Simulation summary

Q: What does r2SCAN+D3(BJ) give for TaTi8 [No. 139]?
A: The ΔEf is 0.09 eV atom⁻¹.